With r2SCAN+rVV10, we obtain for Si-doped layered hexagonal AlN with charge-compensating cation vacancies (Si on 6.25%, vacancies on 2.08% of cation sites), layers held flat (wz (0001) in-plane lattice, ε$_∥$ = -3%, 1 SQS, Al$_{44}$Si$_3$N$_{48}$) a volume per cation site of 18.25 Å³, a c/a ratio of 1.558 and a mean in-plane stress (positive if tensile) of -52.5 GPa.